| Crystal | Space group | Case | Theory | Result |
|---|---|---|---|---|
| hexagonal BeNi2As2 | #186 | no spin | r²SCAN+rVV10 | mass density 6.95 g/cm^3; cohesive energy of the solid 4.25 eV/atom; D(E_F) 0.356 per eV per atom |
| monoclinic ZrGaSbSe5 | #12 | no spin | r²SCAN+rVV10 | mass density 5.40 g/cm^3; cohesive energy of the solid 3.94 eV/atom |